We ran RPBE on r²SCAN geometries on vacancy-mediated Cd diffusion in hexagonal MoP in P-6m2 (replacing molybdenum, with a molybdenum-site vacancy as its partner) (remark: not checked against measurements; a structure wasn't relaxed in its final electronic state) and found that its E$_b$(solute–vacancy), with E$_b$ > 0 for attraction is 0.32 eV.
When vacancy-mediated Ge diffusion in hexagonal Pd$_2$Si in P-62m (replacing palladium, with a palladium-site vacancy as its partner) is calculated with RPBE on r²SCAN geometries (remark: not checked against measurements; the host rearranges differently round the pair and the lone vacancy), the E$_b$(solute–vacancy), with E$_b$ > 0 for attraction is 0.48 eV.
We ran PBEsol on r²SCAN geometries on Y migration by the vacancy mechanism in NbB2 in P6/mmm (on Nb's site, paired with a vacancy of Nb) (remark: not checked against measurements) and found that its E$_b$(solute–vacancy), with E$_b$ > 0 for attraction is 0.03 eV.
When Ni migration by the vacancy mechanism in Mo3Al in Pm-3n (on Mo's site, paired with a vacancy of Mo) is calculated with RPBE on r²SCAN geometries (remark: not checked against measurements), the E$_b$(solute–vacancy), with E$_b$ > 0 for attraction is 0.51 eV.
When vacancy-mediated Au diffusion in orthorhombic IrSi in Pnma (substitutional on the Si site, paired with a Si vacancy, b < a < c setting) is calculated with optB86b-vdW on r²SCAN geometries (remark: not checked against measurements), the E$_b$(solute–vacancy), with E$_b$ > 0 for attraction is 0.53 eV.
When vacancy-mediated Ca diffusion in hexagonal B$_2$Zr in P6/mmm (replacing zirconium, with a zirconium-site vacancy as its partner) is calculated with r²SCAN (remark: not checked against measurements; may not be converged with the cell's size), the E$_b$(solute–vacancy), with E$_b$ > 0 for attraction is -0.36 eV.
We ran RPBE on r²SCAN geometries on In migration by the vacancy mechanism in TiSi2 in Cmcm (on Si's site, paired with a vacancy of Si, axes a < c < b) (remark: not checked against measurements) and found that its E$_b$(solute–vacancy), with E$_b$ > 0 for attraction is 0.16 eV.
When vacancy-mediated Ta diffusion in trigonal CW$_2$ in P-31m (replacing tungsten, with a tungsten-site vacancy as its partner) is calculated with PBEsol on r²SCAN geometries (remark: not checked against measurements), the E$_b$(solute–vacancy), with E$_b$ > 0 for attraction is 0.04 eV.
When Rh migration by the vacancy mechanism in Nb2N in P-31m (on Nb's site, paired with a vacancy of Nb) is calculated with r²SCAN (remark: not checked against measurements), the E$_b$(solute–vacancy), with E$_b$ > 0 for attraction is 0.49 eV.
When vacancy-mediated Na diffusion in tetragonal NTi$_2$ in P4$_2$/mnm (replacing titanium, with a titanium-site vacancy as its partner) is calculated with PBEsol on r²SCAN geometries (remark: not checked against measurements), the E$_b$(solute–vacancy), with E$_b$ > 0 for attraction is 0.33 eV.
When vacancy-mediated Nb diffusion in cubic AlSc in Pm-3m (replacing scandium, with a scandium-site vacancy as its partner) is calculated with RPBE on r²SCAN geometries (remark: not checked against measurements), the E$_b$(solute–vacancy), with E$_b$ > 0 for attraction is 0.17 eV.
We ran PBEsol on r²SCAN geometries on Zr migration by the vacancy mechanism in OsAl in Pm-3m (on Al's site, paired with a vacancy of Al) (remark: not checked against measurements; in the lowest pair an atom of Os has filled the Al vacancy and left its own site empty) and found that its E$_b$(solute–vacancy), with E$_b$ > 0 for attraction is 0.25 eV.
When vacancy-mediated Os diffusion in cubic CHf in Fm-3m (replacing carbon, with a carbon-site vacancy as its partner) is calculated with optB86b-vdW on r²SCAN geometries (remark: not checked against measurements), the E$_b$(solute–vacancy), with E$_b$ > 0 for attraction is 0.59 eV.
We ran RPBE on r²SCAN geometries on vacancy-mediated vanadium diffusion in cubic RuSi in Pm-3m (replacing ruthenium, with a ruthenium-site vacancy as its partner) (remark: not checked against measurements) and found that its E$_b$(solute–vacancy), with E$_b$ > 0 for attraction is -0.05 eV.
We ran r²SCAN on Ge migration by the vacancy mechanism in NbN in P-6m2 (on Nb's site, paired with a vacancy of Nb) (remark: not checked against measurements) and found that its E$_b$(solute–vacancy), with E$_b$ > 0 for attraction is 0.35 eV.
We ran r²SCAN on Na migration by the vacancy mechanism in NbSi2 in P6222 (on Si's site, paired with a vacancy of Si) (remark: not checked against measurements) and found that its E$_b$(solute–vacancy), with E$_b$ > 0 for attraction is 0.77 eV.
We ran optB86b-vdW on r²SCAN geometries on vacancy-mediated Li diffusion in tetragonal N$_3$Nb$_4$ in I4/mmm (replacing niobium, with a niobium-site vacancy as its partner) (remark: not checked against measurements) and found that its E$_b$(solute–vacancy), with E$_b$ > 0 for attraction is -0.02 eV.
We ran RPBE on r²SCAN geometries on vacancy-mediated Bi diffusion in trigonal NTa$_2$ in P-31m (replacing tantalum, with a tantalum-site vacancy as its partner) (remark: not checked against measurements; the host rearranges differently round the pair and the lone vacancy) and found that its E$_b$(solute–vacancy), with E$_b$ > 0 for attraction is 1.55 eV.
We ran RPBE on r²SCAN geometries on W migration by the vacancy mechanism in Ni3Si in Pm-3m (on Ni's site, paired with a vacancy of Ni) (remark: not checked against measurements) and found that its E$_b$(solute–vacancy), with E$_b$ > 0 for attraction is 0.18 eV.
We ran RPBE on r²SCAN geometries on vacancy-mediated Rh diffusion in hexagonal NV in P-6m2 (replacing nitrogen, with a nitrogen-site vacancy as its partner) (remark: not checked against measurements; may not be converged with the cell's size; the host rearranges differently round the pair and the lone vacancy) and found that its E$_b$(solute–vacancy), with E$_b$ > 0 for attraction is 1.24 eV.
We ran RPBE on r²SCAN geometries on vacancy-mediated Ru diffusion in trigonal Al$_3$Ni$_2$ in P-3m1 (replacing nickel, with a nickel-site vacancy as its partner) (remark: not checked against measurements) and found that its E$_b$(solute–vacancy), with E$_b$ > 0 for attraction is 0.09 eV.
When vacancy-mediated Ir diffusion in tetragonal AlN$_2$Ti in I4$_1$/amd (atomically ordered alloy, impurity substituting for nitrogen and paired with a vacant nitrogen site) is calculated with RPBE on r²SCAN geometries (remark: not checked against measurements), the E$_b$(solute–vacancy), with E$_b$ > 0 for attraction is 1.22 eV.
We ran RPBE on r²SCAN geometries on Zr migration by the vacancy mechanism in AuAl2 in Fm-3m (on Al's site, paired with a vacancy of Al) (remark: not checked against measurements) and found that its E$_b$(solute–vacancy), with E$_b$ > 0 for attraction is 0.26 eV.
When vacancy-mediated Ni diffusion in orthorhombic SiTi in Pnma (replacing silicon, paired with a silicon vacancy, with b < c < a) is calculated with RPBE on r²SCAN geometries (remark: not checked against measurements), the E$_b$(solute–vacancy), with E$_b$ > 0 for attraction is 0.08 eV.